## MoPt2Se5Te (Cm, No. 8)
r2SCAN+rVV10 results
⟨dNN⟩ (Mo site, 8-fold coordination): 2.715 angstrom